First-principles data

Pt-Al compound PtAl$_{2}$ [Fm$\bar{3}$m], Br hopping between interstitial positions, kick-out geometry at rest (Br replaces Pt, which is ejected), at the highest saddle point of 3D diffusion, nearest neighbours 6 Al + 2 Pt, Al host atoms relaxed off their sites by r2SCAN → vibrational energy ħω of Br in the fixed host (lowest of three modes) 13 meV, vibrational energy ħω of Br in the fixed host (middle of three modes) 16 meV, vibrational energy ħω of Br in the fixed host (highest of three modes) 28 meV